Simulation summary

Task: estimate the r²SCAN, of the electrons alone, at long wavelengths result for LiBaCoH6 [R3m].
Answer: refractive index n 1.903 and optical birefringence 0.051

Task: estimate the r²SCAN, of the electrons alone, at long wavelengths result for potassium tetrasilicate [P212121, No. 19].
Answer: refractive index n 1.556 and optical birefringence 0.015
Experiment gives K2Si4O9 (amorphous) a refractive index of 1.495 (at 589 nm).

Task: estimate the r²SCAN, of the electrons alone, at long wavelengths result for strontium azide [Ccce, No. 68].
Answer: refractive index n 1.651 and optical birefringence 0.440

Q: What does r²SCAN, of the electrons alone, at long wavelengths give for TiMoB2O8 [I-4m2]?
A: The refractive index n is 2.619 and the optical birefringence is 0.039.

Task: estimate the r²SCAN, of the electrons alone, at long wavelengths result for Al2Lu3F15 [P2/c, No. 13].
Answer: refractive index n 1.384 and optical birefringence 0.012

Task: estimate the r²SCAN, of the electrons alone, at long wavelengths result for strontium metaniobate [Pmc21, No. 26].
Answer: refractive index n 2.264 and optical birefringence 0.086

Task: estimate the r²SCAN, of the electrons alone, at long wavelengths result for rubidium hexafluorotantalate [R-3, No. 148].
Answer: refractive index n 1.457 and optical birefringence 0.017

Q: What does r²SCAN, of the electrons alone, at long wavelengths give for Pr4O5Se [Cm]?
A: The refractive index n is 2.183 and the optical birefringence is 0.025.